Relaxed structures from a DFT study of Re on Sn's site in Zn2SnO4 (P4122)

They can include metastable forms and reference structures, such as a clean host or a free molecule. Learned potentials proposed many of the starting structures, and made any amorphous part.

A periodic cell (O160ReSn39Zn80, charge +3), relaxed in r2SCAN:
280
Lattice="6.133 12.266 -8.6148 6.133 12.266 8.6148 12.266 -6.133 -8.6148" pbc="T T T"
O 18.339 7.708 -15.19
Zn 16.987 6.129 -15.078
O 16.826 3.214 -13.007
O 16.834 6.081 -12.992
O 16.822 9.338 -13.01
Sn 15.326 4.703 -12.925
O 13.832 6.08 -12.866
Zn 18.387 10.899 -12.917
O 13.839 9.348 -12.834
O 19.972 9.33 -12.847
Zn 16.833 7.689 -11.842
O 15.196 4.557 -10.857
Zn 13.636 0.033 -10.782
Sn 13.7 3.075 -10.769
O 12.324 4.574 -10.825
Zn 13.644 6.136 -10.769
Sn 13.712 9.199 -10.767
Sn 19.826 9.197 -10.761
O 12.332 10.715 -10.811
O 15.194 10.698 -10.846
O 18.458 10.697 -10.83
Zn 19.771 12.264 -10.77
O 12.321 1.575 -10.715
O 15.191 1.569 -10.691
O 12.322 7.715 -10.707
O 15.196 7.712 -10.684
O 18.459 7.693 -10.727
O 18.454 13.825 -10.714
O 21.324 13.833 -10.686
Zn 10.693 10.563 -9.822
Zn 10.703 4.579 -9.702
Zn 16.838 4.578 -9.699
Zn 16.85 10.701 -9.688
O 13.834 0.045 -8.684
O 13.845 2.921 -8.7
O 13.843 6.188 -8.671
O 7.723 9.081 -8.693
O 13.849 9.059 -8.698
O 13.821 12.341 -8.653
O 19.961 12.315 -8.671
O 10.539 12.42 -8.705
O 19.976 15.184 -8.7
Zn 12.179 -4.677 -8.619
O 10.697 0.073 -8.554
Zn 12.262 1.391 -8.617
Sn 15.332 1.431 -8.622
O 10.702 6.201 -8.561
O 16.84 6.189 -8.561
Zn 12.283 7.492 -8.617
Zn 18.4 7.507 -8.615
Sn 9.201 7.558 -8.616
Sn 15.342 7.562 -8.613
O 16.835 12.316 -8.552
Zn 18.405 13.638 -8.61
Zn 12.356 13.723 -8.604
Sn 15.356 13.699 -8.616
Sn 21.459 13.688 -8.613
O 10.685 2.938 -8.535
O 10.674 9.087 -8.537
O 16.827 9.059 -8.526
O 7.864 12.418 -8.521
O 16.823 15.197 -8.527
Zn 13.868 10.699 -7.551
Zn 13.813 -1.514 -7.514
Zn 7.687 4.571 -7.543
Zn 13.825 4.57 -7.542
Zn 19.951 10.702 -7.544
Zn 19.946 16.829 -7.545
Zn 7.711 10.553 -7.405
O 9.243 13.878 -6.734
O 9.332 7.76 -6.552
O 12.13 13.816 -6.576
O 9.337 -4.556 -6.546
Sn 10.803 -3.052 -6.458
Zn 10.886 0.014 -6.459
O 9.34 1.586 -6.545
O 12.208 1.57 -6.52
O 15.476 1.565 -6.55
Sn 10.835 3.076 -6.466
Zn 10.897 6.132 -6.463
Zn 17.023 6.13 -6.461
O 6.077 7.709 -6.514
O 12.214 7.702 -6.526
O 15.482 7.707 -6.539
O 18.342 7.693 -6.509
Sn 4.686 9.195 -6.458
Sn 10.856 9.2 -6.468
Sn 16.976 9.195 -6.456
Zn 17.028 12.263 -6.457
O 18.334 13.827 -6.508
O 21.603 13.833 -6.539
O 15.456 13.851 -6.546
Sn 16.971 15.336 -6.457
Sn 10.842 15.388 -6.472
Zn 17.028 18.404 -6.462
O 9.325 -1.568 -6.376
O 12.202 -1.577 -6.418
O 6.072 4.571 -6.403
O 9.336 4.569 -6.381
O 12.212 4.571 -6.409
O 15.477 4.56 -6.373
O 6.07 10.709 -6.416
O 12.224 10.706 -6.44
O 15.484 10.684 -6.372
O 18.35 10.692 -6.387
O 9.403 10.778 -6.396
O 12.22 16.837 -6.437
O 15.477 16.827 -6.376
O 18.341 16.835 -6.403
O 21.606 16.826 -6.385
Zn 10.984 12.24 -6.321
Zn 7.703 1.557 -5.396
Zn 13.824 1.564 -5.39
Zn 7.688 7.681 -5.379
Zn 13.835 7.681 -5.391
Zn 13.843 13.825 -5.377
Zn 19.954 13.821 -5.383
Zn 19.948 19.959 -5.378
Zn 7.565 13.83 -5.322
O 10.695 -0.055 -4.366
O 4.557 3.199 -4.382
O 10.688 3.212 -4.396
O 16.828 3.198 -4.393
O 4.567 6.064 -4.35
O 10.702 6.085 -4.374
O 16.837 9.339 -4.373
O 10.697 9.358 -4.404
O 16.824 12.211 -4.355
O 10.658 15.431 -4.431
O 16.81 15.475 -4.39
O 10.7 18.321 -4.375
O 16.83 18.345 -4.362
Zn 6.144 -1.379 -4.317
Sn 9.196 -1.427 -4.305
O 13.83 -0.067 -4.269
Sn 9.206 4.704 -4.312
Sn 15.336 4.697 -4.303
Zn 6.142 4.758 -4.311
Zn 12.27 4.757 -4.311
O 16.859 6.063 -4.335
Sn 9.203 10.838 -4.288
Zn 12.277 10.843 -4.272
Sn 15.328 10.836 -4.308
Zn 6.12 10.889 -4.295
Zn 18.384 10.902 -4.307
O 7.703 12.21 -4.277
O 10.7 12.222 -4.339
O 13.808 12.201 -4.278
Sn 9.19 16.962 -4.304
Zn 12.272 17.029 -4.302
Sn 15.33 16.973 -4.309
Zn 18.397 17.026 -4.307
O 13.828 18.346 -4.252
O 7.693 -0.048 -4.237
O 7.707 3.203 -4.218
O 13.85 3.203 -4.224
O 7.701 6.074 -4.249
O 13.842 6.076 -4.25
O 13.847 9.335 -4.224
O 7.722 9.353 -4.242
O 19.96 12.189 -4.241
O 13.821 15.474 -4.241
O 19.978 15.469 -4.224
Zn 4.703 1.568 -3.288
Zn 10.718 1.569 -3.242
Zn 4.577 7.699 -3.237
Zn 10.716 7.691 -3.235
Zn 16.828 7.69 -3.241
Zn 10.705 13.835 -3.186
Zn 16.838 13.836 -3.231
Zn 10.697 19.948 -3.233
Zn 16.851 19.953 -3.24
Sn 7.597 3.082 -2.155
Sn 13.694 3.058 -2.156
O 2.939 4.527 -2.222
O 6.197 4.557 -2.196
O 9.07 4.566 -2.237
O 12.324 4.562 -2.214
O 15.187 4.551 -2.234
Zn 7.522 6.144 -2.157
Zn 13.634 6.125 -2.157
Sn 7.57 9.2 -2.158
O 6.195 10.7 -2.216
O 9.06 10.698 -2.235
O 12.327 10.696 -2.202
O 15.181 10.697 -2.241
O 18.443 10.706 -2.175
Zn 13.641 12.268 -2.15
Sn 13.696 15.334 -2.157
O 9.06 16.808 -2.247
O 12.312 16.826 -2.222
O 15.18 16.831 -2.242
Zn 13.634 18.391 -2.152
Sn 13.678 21.459 -2.15
Zn 7.544 0.003 -2.148
O 9.063 1.578 -2.066
O 6.195 7.7 -2.108
O 9.069 7.723 -2.079
O 12.331 7.699 -2.102
O 15.216 7.719 -2.064
Sn 13.703 9.195 -2.149
Sn 19.821 9.257 -2.138
Zn 7.506 12.262 -2.139
O 9.051 13.84 -2.071
O 12.327 13.832 -2.1
O 15.186 13.846 -2.075
O 12.318 19.96 -2.094
O 15.202 20.021 -2.065
O 6.191 1.577 -2.033
O 18.537 7.68 -2.034
O 3.025 1.614 -1.877
Zn 4.587 4.616 -1.103
Zn 10.719 4.583 -1.075
Zn 16.801 4.553 -1.059
Zn 10.71 10.711 -1.07
Zn 16.796 10.742 -1.065
Zn 10.703 16.841 -1.078
O 1.691 2.855 -0.071
O 7.714 2.939 -0.075
O 7.703 6.207 -0.063
O 13.827 6.186 -0.058
O 7.71 9.064 -0.09
O 13.847 9.061 -0.082
O 7.699 12.326 -0.05
O 13.833 12.33 -0.053
O 7.707 15.188 -0.08
O 13.835 15.198 -0.087
O 13.828 18.466 -0.058
Re 3.067 1.375 0.001
O 16.849 6.202 0.043
Zn 6.135 7.521 -0.003
Zn 12.261 7.512 -0.001
Sn 9.206 7.58 -0.005
Sn 15.314 7.559 0.004
Zn 12.268 13.644 0.003
Sn 9.2 13.699 0.001
Sn 15.329 13.712 0
Zn 12.254 19.764 0.005
O 4.441 2.856 0.075
O 4.567 6.178 0.065
O 10.698 6.198 0.056
O 4.557 9.053 0.074
O 10.694 9.068 0.086
O 16.818 9.07 0.077
O 10.702 12.329 0.051
O 10.687 15.193 0.08
O 10.696 18.45 0.06
O 10.687 21.315 0.09
Zn 7.735 4.608 1.066
Zn 7.686 10.703 1.064
Zn 13.81 10.713 1.071
O 6.079 7.709 2.099
O 9.338 7.72 2.071
O 12.206 7.708 2.103
Sn 4.692 9.201 2.142
Zn 10.891 12.268 2.143
O 9.348 13.84 2.074
O 12.204 13.832 2.111
Sn 10.836 15.335 2.145
O 3.193 4.526 2.222
Zn 4.771 6.161 2.162
Sn 10.829 9.202 2.155
O 6.075 10.695 2.203
O 9.337 10.697 2.237
O 12.201 10.705 2.217
O 9.331 16.806 2.246
Zn 10.888 18.4 2.156
Zn 7.698 7.689 3.221
Zn 7.698 13.832 3.198
O 10.68 9.356 4.24
Zn 6.124 10.839 4.273
Sn 9.196 10.837 4.291
O 7.7 12.219 4.347
O 10.696 12.211 4.282
Sn 9.202 16.962 4.303
O 7.707 9.353 4.402
O 7.738 15.431 4.437
Zn 7.414 12.233 6.33
O 6.177 10.697 6.444
O 8.998 10.773 6.399

A periodic cell (O160ReSn39Zn80, charge +1, atomic moments summing to 1.9 μB), relaxed in r2SCAN:
280
Lattice="6.133 12.266 -8.6148 6.133 12.266 8.6148 12.266 -6.133 -8.6148" pbc="T T T"
O 18.353 7.705 -15.169
Zn 17.013 6.137 -15.073
O 16.825 3.212 -13.01
O 16.833 6.079 -12.983
O 16.823 9.339 -13.012
Sn 15.329 4.701 -12.925
O 13.832 6.076 -12.869
Zn 18.396 10.892 -12.921
O 13.839 9.341 -12.837
O 19.977 9.331 -12.845
Zn 16.839 7.694 -11.848
O 15.193 4.556 -10.855
O 15.19 10.691 -10.851
Zn 13.642 0.005 -10.771
Sn 13.699 3.067 -10.77
O 12.325 4.569 -10.824
Zn 13.642 6.134 -10.768
Sn 13.701 9.2 -10.767
Sn 19.827 9.194 -10.769
O 12.325 10.709 -10.813
O 18.457 10.697 -10.826
Zn 19.773 12.265 -10.768
O 12.325 1.565 -10.715
O 15.195 1.574 -10.687
O 12.322 7.706 -10.711
O 15.194 7.713 -10.685
O 18.455 7.695 -10.718
O 18.455 13.831 -10.715
O 21.328 13.842 -10.688
Zn 10.703 4.585 -9.699
Zn 16.838 4.578 -9.697
Zn 10.699 10.684 -9.731
Zn 16.84 10.708 -9.695
O 13.837 0.054 -8.671
O 13.845 2.925 -8.7
O 13.835 6.193 -8.669
O 7.718 9.089 -8.693
O 13.842 9.06 -8.697
O 13.825 12.325 -8.664
O 19.963 12.323 -8.669
O 19.975 15.191 -8.7
Zn 12.234 -4.737 -8.62
O 10.701 0.062 -8.562
Zn 12.266 1.38 -8.616
Sn 15.335 1.436 -8.617
O 10.698 6.205 -8.562
O 16.833 6.191 -8.561
Zn 12.271 7.507 -8.615
Zn 18.398 7.508 -8.615
Sn 9.199 7.577 -8.615
Sn 15.335 7.566 -8.615
O 16.831 12.322 -8.559
O 7.797 12.393 -8.603
O 10.601 12.392 -8.618
Zn 18.399 13.642 -8.614
Zn 12.298 13.659 -8.603
Sn 15.338 13.698 -8.617
Sn 21.464 13.698 -8.617
O 10.688 2.935 -8.535
O 10.681 9.089 -8.532
O 16.821 9.063 -8.529
O 16.816 15.197 -8.531
Zn 13.829 -1.533 -7.519
Zn 7.687 4.576 -7.545
Zn 13.823 4.573 -7.542
Zn 7.696 10.685 -7.491
Zn 13.83 10.701 -7.54
Zn 19.952 10.703 -7.545
Zn 19.95 16.836 -7.544
O 9.335 13.818 -6.583
O 12.186 13.828 -6.555
O 9.345 -4.555 -6.547
Sn 10.828 -3.061 -6.465
Zn 10.889 0.006 -6.462
O 9.341 1.581 -6.546
O 12.208 1.569 -6.517
O 15.476 1.574 -6.545
Sn 10.833 3.072 -6.466
Zn 10.89 6.137 -6.461
Zn 17.023 6.132 -6.461
O 6.076 7.708 -6.516
O 9.339 7.731 -6.548
O 12.208 7.708 -6.52
O 15.475 7.71 -6.543
O 18.339 7.698 -6.513
Sn 4.696 9.203 -6.464
Sn 10.84 9.206 -6.462
Sn 16.968 9.198 -6.458
Zn 17.025 12.265 -6.459
O 15.465 13.844 -6.547
O 18.336 13.832 -6.514
O 21.606 13.843 -6.546
Sn 16.964 15.335 -6.461
Zn 17.023 18.401 -6.461
O 9.336 -1.576 -6.378
O 12.209 -1.569 -6.413
O 9.335 4.56 -6.38
O 12.207 4.572 -6.409
O 15.473 4.556 -6.375
O 6.072 10.712 -6.413
O 9.356 10.717 -6.381
O 12.196 10.724 -6.427
O 15.472 10.687 -6.375
O 18.342 10.697 -6.4
Zn 10.884 12.275 -6.413
Sn 10.819 15.338 -6.45
O 12.197 16.822 -6.423
O 15.466 16.822 -6.379
O 18.338 16.834 -6.407
O 21.604 16.825 -6.382
Zn 7.697 1.556 -5.393
Zn 13.826 1.558 -5.389
Zn 7.693 7.686 -5.386
Zn 13.829 7.687 -5.39
Zn 7.681 13.821 -5.387
Zn 13.826 13.823 -5.392
Zn 19.958 13.82 -5.389
Zn 19.958 19.956 -5.388
O 10.697 -0.06 -4.363
O 4.553 3.2 -4.384
O 10.686 3.208 -4.394
O 16.827 3.21 -4.387
O 4.566 6.072 -4.359
O 10.697 6.078 -4.365
O 10.692 9.348 -4.396
O 16.828 9.339 -4.383
O 16.833 12.204 -4.356
O 10.679 15.457 -4.393
O 16.815 15.474 -4.392
O 10.701 18.334 -4.362
O 16.829 18.342 -4.361
Zn 6.133 -1.374 -4.31
Sn 9.195 -1.432 -4.308
O 13.831 -0.062 -4.258
Sn 9.198 4.7 -4.31
Sn 15.332 4.702 -4.306
Zn 6.132 4.758 -4.307
Zn 12.265 4.759 -4.309
O 7.696 6.073 -4.251
O 13.834 6.076 -4.253
O 16.84 6.075 -4.349
Sn 9.2 10.833 -4.299
Sn 15.33 10.834 -4.308
Zn 6.128 10.891 -4.303
Zn 12.268 10.886 -4.302
Zn 18.396 10.889 -4.303
O 7.7 12.207 -4.263
O 10.698 12.212 -4.349
O 13.825 12.208 -4.263
Sn 9.197 16.965 -4.3
Zn 12.266 17.024 -4.307
Sn 15.329 16.968 -4.31
Zn 18.396 17.024 -4.307
O 13.828 18.343 -4.255
O 7.695 -0.053 -4.247
O 7.704 3.202 -4.219
O 13.846 3.205 -4.225
O 7.713 9.342 -4.23
O 13.841 9.34 -4.228
O 19.985 9.323 -4.215
O 19.963 12.201 -4.25
O 13.832 15.471 -4.233
O 19.978 15.469 -4.226
Zn 4.587 1.559 -3.231
Zn 10.711 1.562 -3.238
Zn 4.577 7.697 -3.238
Zn 10.713 7.695 -3.236
Zn 16.847 7.693 -3.228
Zn 10.703 13.824 -3.207
Zn 16.843 13.83 -3.235
Zn 10.709 19.959 -3.235
Zn 16.844 19.959 -3.237
Zn 7.518 0.004 -2.155
Sn 7.568 3.067 -2.153
Sn 13.697 3.064 -2.157
O 2.932 4.548 -2.237
O 6.188 4.56 -2.199
O 9.056 4.556 -2.238
O 12.324 4.566 -2.21
O 15.192 4.556 -2.237
Zn 7.51 6.133 -2.153
Zn 13.641 6.131 -2.155
Sn 7.565 9.195 -2.155
Sn 13.699 9.2 -2.156
Sn 19.847 9.205 -2.157
O 6.192 10.697 -2.21
O 9.057 10.689 -2.236
O 12.326 10.701 -2.208
O 15.191 10.692 -2.24
O 18.468 10.688 -2.189
Zn 13.643 12.268 -2.153
Sn 13.696 15.335 -2.157
O 9.057 16.815 -2.237
O 12.322 16.836 -2.21
O 15.187 16.827 -2.241
Zn 13.641 18.403 -2.153
Sn 13.693 21.472 -2.15
O 6.176 1.569 -2.056
O 9.055 1.576 -2.07
O 6.19 7.696 -2.101
O 9.063 7.713 -2.074
O 12.328 7.7 -2.101
O 15.203 7.715 -2.069
O 18.479 7.696 -2.054
Zn 7.506 12.263 -2.15
O 9.054 13.839 -2.07
O 12.326 13.833 -2.098
O 15.192 13.847 -2.074
O 12.324 19.974 -2.095
O 15.195 19.998 -2.066
O 2.934 1.554 -2.026
Zn 4.568 4.591 -1.091
Zn 10.705 4.58 -1.083
Zn 16.831 4.575 -1.082
Zn 10.706 10.711 -1.079
Zn 16.832 10.72 -1.084
Zn 10.705 16.844 -1.079
O 1.686 2.906 -0.069
O 7.7 2.925 -0.079
O 7.699 6.194 -0.054
O 13.835 6.192 -0.055
O 7.71 9.059 -0.085
O 13.848 9.062 -0.086
O 7.699 12.325 -0.051
O 13.835 12.328 -0.054
O 7.707 15.19 -0.084
O 13.843 15.197 -0.087
O 13.831 18.472 -0.053
Re 3.067 1.434 0.002
Zn 6.134 7.511 0
Zn 12.265 7.51 0
Sn 9.201 7.57 -0.002
Sn 15.329 7.567 0
Zn 12.267 13.643 0.002
Sn 9.199 13.699 0.001
Sn 15.335 13.705 -0.002
Zn 12.261 19.778 0.001
O 4.447 2.906 0.077
O 4.565 6.184 0.058
O 10.699 6.194 0.053
O 16.841 6.194 0.051
O 4.558 9.06 0.083
O 10.69 9.064 0.082
O 16.83 9.064 0.077
O 10.7 12.327 0.052
O 10.686 15.195 0.083
O 10.699 18.458 0.055
O 10.689 21.329 0.082
Zn 7.694 4.581 1.074
Zn 7.687 10.704 1.07
Zn 13.819 10.709 1.071
O 6.075 7.7 2.102
O 9.339 7.714 2.071
O 12.208 7.703 2.101
O 9.344 13.842 2.072
O 12.207 13.833 2.103
O 3.201 4.547 2.241
Zn 4.76 6.139 2.158
Sn 4.701 9.202 2.153
Sn 10.833 9.201 2.152
O 6.076 10.7 2.21
O 9.337 10.69 2.237
O 12.206 10.703 2.21
Zn 10.89 12.268 2.152
Sn 10.835 15.334 2.153
O 9.335 16.816 2.238
O 12.206 16.836 2.21
Zn 10.891 18.403 2.154
Zn 7.695 7.693 3.227
Zn 7.696 13.822 3.213
O 10.686 9.346 4.228
Sn 9.197 10.834 4.301
Zn 6.132 10.886 4.305
O 10.697 12.209 4.265
Sn 9.199 16.965 4.301
O 7.709 9.346 4.398
O 7.699 12.214 4.357
O 6.205 10.725 6.43
O 9.044 10.718 6.385
Zn 7.517 12.278 6.422

A periodic cell (O160ReSn39Zn80, atomic moments summing to 2.9 μB), relaxed in r2SCAN with forces of up to 0.11 eV/Å left:
280
Lattice="6.133 12.266 -8.6148 6.133 12.266 8.6148 12.266 -6.133 -8.6148" pbc="T T T"
Zn 17.023 6.134 -15.075
O 18.342 7.7 -15.131
O 16.823 3.209 -13.008
O 16.833 6.073 -12.975
O 16.82 9.34 -13.008
Sn 15.332 4.699 -12.924
O 13.833 6.074 -12.869
Zn 18.398 10.889 -12.922
O 13.842 9.337 -12.837
O 19.977 9.332 -12.842
Zn 16.842 7.694 -11.85
O 15.192 4.556 -10.853
O 15.19 10.688 -10.852
Zn 13.643 0 -10.768
Sn 13.699 3.066 -10.77
O 12.325 4.567 -10.822
Zn 13.644 6.134 -10.769
Sn 13.695 9.201 -10.768
Sn 19.831 9.197 -10.771
O 12.321 10.702 -10.817
O 18.457 10.698 -10.822
Zn 19.775 12.265 -10.767
O 12.325 1.567 -10.715
O 15.196 1.579 -10.686
O 12.324 7.699 -10.714
O 15.194 7.714 -10.686
O 18.456 7.698 -10.714
O 18.457 13.832 -10.714
O 21.328 13.844 -10.685
Zn 10.704 4.58 -9.696
Zn 16.838 4.579 -9.695
Zn 10.697 10.719 -9.692
Zn 16.837 10.712 -9.695
O 13.834 0.061 -8.668
O 13.845 2.927 -8.7
O 13.833 6.194 -8.669
O 7.713 9.065 -8.697
O 13.844 9.06 -8.699
O 7.743 12.341 -8.662
O 13.822 12.329 -8.667
O 19.965 12.327 -8.667
O 19.977 15.192 -8.699
Zn 12.285 -4.764 -8.606
O 10.7 0.061 -8.56
Zn 12.267 1.377 -8.614
Sn 15.335 1.435 -8.615
O 10.699 6.195 -8.561
O 16.832 6.193 -8.56
Zn 12.266 7.51 -8.614
Zn 18.399 7.51 -8.614
Sn 9.201 7.57 -8.614
Sn 15.334 7.568 -8.616
O 10.659 12.342 -8.564
O 16.829 12.326 -8.56
Zn 12.247 13.644 -8.619
Zn 18.397 13.643 -8.614
Sn 15.328 13.699 -8.612
Sn 21.466 13.7 -8.615
O 10.688 2.931 -8.531
O 10.688 9.067 -8.53
O 16.82 9.063 -8.53
O 16.817 15.195 -8.531
Zn 13.824 -1.561 -7.544
Zn 7.688 4.574 -7.542
Zn 13.823 4.574 -7.542
Zn 7.702 10.718 -7.538
Zn 13.82 10.709 -7.541
Zn 19.955 10.706 -7.542
Zn 19.956 16.84 -7.542
O 9.339 13.836 -6.572
O 9.342 -4.554 -6.547
Sn 10.835 -3.064 -6.463
Zn 10.889 0.001 -6.46
O 9.34 1.579 -6.545
O 12.207 1.568 -6.514
O 15.474 1.579 -6.544
Sn 10.833 3.068 -6.461
Zn 10.888 6.133 -6.46
Zn 17.022 6.134 -6.46
O 6.075 7.7 -6.513
O 9.342 7.713 -6.544
O 12.208 7.7 -6.514
O 15.473 7.711 -6.545
O 18.34 7.7 -6.514
Sn 4.704 9.204 -6.464
Sn 10.836 9.201 -6.46
Sn 16.966 9.201 -6.46
Zn 10.87 12.264 -6.465
Zn 17.021 12.266 -6.46
O 12.2 13.826 -6.522
O 15.471 13.844 -6.544
O 18.339 13.833 -6.514
O 21.609 13.846 -6.545
Sn 10.833 15.333 -6.461
Sn 16.966 15.333 -6.463
Zn 17.022 18.399 -6.46
O 9.336 -1.578 -6.378
O 12.209 -1.566 -6.407
O 9.335 4.555 -6.378
O 12.208 4.568 -6.407
O 15.471 4.556 -6.378
O 6.079 10.704 -6.41
O 9.34 10.688 -6.374
O 12.204 10.704 -6.41
O 15.469 10.688 -6.378
O 18.341 10.7 -6.405
O 12.207 16.832 -6.408
O 15.469 16.821 -6.378
O 18.341 16.833 -6.407
O 21.605 16.822 -6.379
Zn 7.694 1.555 -5.388
Zn 13.827 1.555 -5.387
Zn 7.695 7.688 -5.387
Zn 13.828 7.688 -5.387
Zn 7.7 13.818 -5.397
Zn 13.822 13.82 -5.391
Zn 19.961 13.82 -5.389
Zn 19.962 19.955 -5.388
O 10.698 -0.061 -4.359
O 4.552 3.201 -4.385
O 10.687 3.207 -4.392
O 16.822 3.208 -4.39
O 4.566 6.071 -4.359
O 10.698 6.072 -4.36
O 16.833 6.074 -4.359
O 10.689 9.339 -4.39
O 16.821 9.339 -4.39
O 10.696 12.208 -4.36
O 16.832 12.205 -4.359
O 10.684 15.468 -4.393
O 16.82 15.473 -4.393
O 10.698 18.337 -4.36
O 16.831 18.338 -4.36
Zn 6.131 -1.375 -4.304
Sn 9.197 -1.434 -4.308
O 7.698 -0.059 -4.252
O 13.831 -0.06 -4.253
Sn 9.197 4.699 -4.307
Sn 15.332 4.7 -4.307
Zn 6.132 4.755 -4.305
Zn 12.266 4.757 -4.306
O 7.698 6.073 -4.253
O 13.832 6.074 -4.253
Sn 9.199 10.831 -4.304
Sn 15.331 10.832 -4.308
Zn 6.134 10.891 -4.308
Zn 12.264 10.893 -4.309
Zn 18.399 10.889 -4.305
O 7.701 12.207 -4.255
O 13.832 12.207 -4.254
O 19.965 12.205 -4.253
Sn 9.196 16.964 -4.307
Zn 12.265 17.022 -4.307
Sn 15.33 16.965 -4.308
Zn 18.399 17.023 -4.307
O 13.831 18.339 -4.253
O 7.71 3.203 -4.223
O 13.845 3.204 -4.224
O 7.711 9.336 -4.223
O 13.843 9.338 -4.224
O 19.979 9.332 -4.221
O 13.842 15.469 -4.225
O 19.978 15.47 -4.225
Zn 4.567 1.554 -3.217
Zn 10.708 1.56 -3.233
Zn 4.578 7.694 -3.236
Zn 10.711 7.691 -3.233
Zn 16.849 7.692 -3.23
Zn 10.708 13.825 -3.232
Zn 16.843 13.827 -3.235
Zn 10.71 19.959 -3.234
Zn 16.842 19.959 -3.234
Zn 7.509 0.001 -2.153
Sn 7.564 3.066 -2.154
Sn 13.698 3.065 -2.154
O 2.926 4.555 -2.236
O 6.19 4.566 -2.205
O 9.058 4.555 -2.237
O 12.326 4.567 -2.207
O 15.192 4.555 -2.237
Zn 7.509 6.133 -2.152
Zn 13.645 6.133 -2.153
Sn 7.565 9.198 -2.154
Sn 13.698 9.198 -2.154
Sn 19.83 9.199 -2.152
O 6.192 10.699 -2.207
O 9.058 10.688 -2.235
O 12.325 10.7 -2.207
O 15.191 10.688 -2.238
O 18.457 10.7 -2.204
Zn 7.509 12.266 -2.153
Zn 13.643 12.266 -2.153
Sn 13.698 15.331 -2.155
O 9.058 16.82 -2.237
O 12.324 16.832 -2.208
O 15.191 16.82 -2.238
Zn 13.642 18.399 -2.152
Sn 13.698 21.466 -2.153
O 6.188 1.566 -2.095
O 9.06 1.579 -2.069
O 6.191 7.699 -2.098
O 9.062 7.711 -2.071
O 12.325 7.698 -2.099
O 15.198 7.712 -2.072
O 18.464 7.692 -2.089
O 9.06 13.842 -2.071
O 12.324 13.832 -2.099
O 15.195 13.844 -2.071
O 12.324 19.966 -2.098
O 15.194 19.979 -2.07
O 2.929 1.572 -2.039
Zn 4.569 4.578 -1.079
Zn 10.705 4.578 -1.08
Zn 16.839 4.579 -1.081
Zn 10.706 10.711 -1.08
Zn 16.836 10.712 -1.079
Zn 10.704 16.844 -1.079
O 1.596 2.923 -0.083
O 7.707 2.927 -0.084
O 7.701 6.195 -0.052
O 13.838 6.194 -0.054
O 7.712 9.059 -0.084
O 13.848 9.06 -0.085
O 7.699 12.326 -0.052
O 13.833 12.327 -0.053
O 7.711 15.192 -0.086
O 13.844 15.193 -0.085
O 13.833 18.462 -0.052
Re 3.068 1.458 0.002
Zn 6.134 7.51 0.002
Zn 12.27 7.509 0.001
Sn 9.203 7.567 0
Sn 15.34 7.567 -0.004
Zn 12.266 13.643 0.001
Sn 9.201 13.7 0
Sn 15.334 13.701 -0.001
Zn 12.266 19.776 0.002
O 4.535 2.929 0.084
O 4.567 6.193 0.055
O 10.702 6.194 0.054
O 16.841 6.193 0.055
O 4.556 9.064 0.085
O 10.69 9.063 0.084
O 16.826 9.064 0.083
O 10.7 12.326 0.054
O 10.687 15.196 0.086
O 10.7 18.459 0.055
O 10.689 21.329 0.083
Zn 7.69 4.574 1.072
Zn 7.689 10.706 1.073
Zn 13.822 10.707 1.072
O 6.074 7.7 2.102
O 9.341 7.712 2.07
O 12.208 7.7 2.101
O 9.341 13.842 2.07
O 12.207 13.832 2.101
O 3.202 4.554 2.237
Zn 4.756 6.133 2.155
Sn 4.702 9.202 2.155
Sn 10.835 9.201 2.153
O 6.076 10.701 2.21
O 9.337 10.687 2.236
O 12.207 10.701 2.209
Zn 10.889 12.266 2.155
Sn 10.833 15.332 2.157
O 9.336 16.819 2.238
O 12.206 16.832 2.21
Zn 10.889 18.399 2.155
Zn 7.695 7.688 3.227
Zn 7.694 13.82 3.225
O 10.688 9.34 4.223
Sn 9.197 10.831 4.305
Zn 6.134 10.893 4.313
O 10.697 12.207 4.258
Sn 9.198 16.963 4.308
O 7.71 9.337 4.391
O 7.702 12.209 4.363
O 6.197 10.705 6.413
O 9.058 10.69 6.376
Zn 7.531 12.267 6.468
